Simulation summary

* BiSbTe<sub>3</sub>, 2D sheet, +0.5% in-plane biaxial strain: DFT-PBE m<sub>h</sub>* (harmonic average over directions) 0.659 m₀
* SnO in No. 31: rev-vdW-DF2 m<sub>h</sub>* (harmonic average over directions) 0.884 m₀
* ordered Sn<sub>0.75</sub>Ge<sub>0.25</sub>S<sub>2</sub> in No. 10, same cell size and shape as Sn<sub>3</sub>GeSe<sub>8</sub>: PBE+D3 (remark: doubtful) m<sub>h</sub>* (harmonic average over directions) 0.507 m₀
* SnGe3S4 in Cm: DFT-PBE (remark: doubtful: the gap is so narrow that the bands may be inverted) m<sub>h</sub>* (harmonic average over directions) 0.243 m₀